a-HfO2 with OH coverage of 6.7 nm⁻², surface Hf atom (bonded to 6 O, and to Se of the adsorbate; 3.3 Å below the adsorbate-free surface's top heavy atom) beside intact adsorbed H2Se, adsorbate coverage of 0.84 per nm² by HSE06 ΔSCF on r²SCAN+rVV10 geometries (remark: its lab check passed, but had no case like this; one small patch, and a learned potential made the glass; its calibration, in a metal, may not carry over; less sure for a transition metal in a compound) -> Hf 4f7/2 BE (vs. E_vac of the adsorbate-free surface, one-point calibration to experiment) 20.74 eV